{"formula": "trigonal HgPbS₃Sn", "sg": "P3m1, #156", "xc": "DFT-HSE06", "remark": "doubtful: it includes the strain energy of another functional's geometry", "E_form [eV atom⁻¹]": -0.28}
{"formula": "trigonal Ce₂Cl₂Ge", "sg": "P3̄m1, #164", "xc": "MS1", "remark": "doubtful: it includes the strain energy of another functional's geometry", "E_form [eV atom⁻¹]": -1.66}
{"formula": "orthorhombic BiInS₃", "sg": "Cmc2₁, #36", "xc": "PET-OMAD-S+D3(BJ) (machine-learned potential)", "E_form [eV atom⁻¹]": -0.55}
{"formula": "tetragonal Cu₂NiSc₂", "sg": "I4/mmm, #139", "xc": "vdW-DF-cx", "remark": "doubtful: it includes the strain energy of another functional's geometry", "E_form [eV atom⁻¹]": -0.36}
{"formula": "rhombohedral Ag₂GaPtSc₄", "sg": "R3̄m, #166", "xc": "DFT-HSE06", "E_form [eV atom⁻¹]": -0.70}
{"formula": "cubic Ba₂O₆PbU", "sg": "Fm3̄m, #225", "xc": "DFT-PBEsol", "E_form [eV atom⁻¹]": -2.64}
{"formula": "rhombohedral CoHfNiSi₃", "sg": "R3m, #160", "xc": "PET-OMat-S (machine-learned potential)", "E_form [eV atom⁻¹]": -0.51}
{"formula": "Ba2PtNiSe6", "sg": "Fm-3m", "xc": "DFT-r2SCAN", "E_form [eV atom⁻¹]": -0.91}